Calculated properties

| Compound | Symmetry | Case | Method | Remark | Result |
|---|---|---|---|---|---|
| ordered GaSb0.25As0.75 | P-43m | (110) facet, terminated by Ga2SbAs over Ga2As2, from the bulk band edges | HSE06 | - | IP 5.12 eV |
| Au3ScO6 | P-1 | antisite gold on the scandium sublattice (AuSc), in equilibrium with the phases into which the crystal would decompose | r²SCAN with HSE06 band edges | - | defect formation energy E^f for a mid-gap Fermi level 1.38 eV |
| Ba3CaIr2O9 | P-3m1 | (0001) facet, terminated by Ca over Ba | r²SCAN | - | WF 1.86 eV |
| CaSn2F6 | P-1 | hydrogen interstitial (H_i), in the growth that favours it most | r²SCAN+rVV10 with HSE06 band edges | - | defect formation energy E^f for a mid-gap Fermi level 1.61 eV |
| Heusler Ni2ZnGe | - | (111) facet, terminated by a half-occupied layer of Ni over Zn and, on the other side, terminated by a half-occupied layer of Ni over Ge | r²SCAN | - | average surface energy 1.40 J m-2; average isotropic surface stress (positive = tensile) 3.2 N/m |
| TlSbTe2 | R-3m | (0001) surface, ending in half a plane of Tl over Te, from the bulk band edges | r²SCAN+rVV10 | - | EA 3.49 eV |
| scheelite lutetium orthovanadate | - | lutetium self-interstitial (Lu_i) | r²SCAN with HSE06 band edges | - | PL band width W(300 K) for hole capture by the +2 state 0.57 eV |
| YHfRh2 | P4/mmm | (110) facet, terminated by YHfRh2 over YHfRh2 | r²SCAN | - | out-of-plane displacement of outer yttrium atoms (positive away from the slab centre) 0.34 Å; out-of-plane displacement of outer hafnium atoms (positive away from the slab centre) -0.06 Å; out-of-plane displacement of outer rhodium atoms (positive away from the slab centre) -0.19 Å |
| MnGaSn | I4/mmm | (110) surface, ending in Mn over GaSn | r²SCAN | - | WF 3.77 eV |
| bixbyite scandium oxide | - | migration of the bromine interstitial, q=+1 | r²SCAN | - | migration barrier for 3D diffusion 1.75 eV |
| Lu2Cr2C3 | C2/m | (001) facet, terminated by Lu over C | r²SCAN | - | out-of-plane displacement of outer lutetium atoms (positive away from the slab centre) -0.07 Å |
| CsLiSO4 | Pnma | Cs vacancy, in the growth that favours it most | r²SCAN with HSE06 band edges | further charges may be stable; The perfect crystal gains by a distortion that a defect or a carrier set off in another calculation, so it is probably unstable at 0 K, and these numbers are for the undistorted form | defect formation energy of the 0 charge state for E_F at the valence band edge 1.05 eV; defect formation energy of the -1 charge state for E_F at the valence band edge 2.76 eV |